Computed values

Within LDA, Sr2CaMgCl8 (Cmmm, No. 65) (+2% biaxial strain in the (100) plane) is found to have a calculated lowest direct bandgap of 4.384 eV.